Within PBEsol, tetragonal In₂ZnTi [P4/mmm] is found to have a heat of formation of -0.2 eV per atom.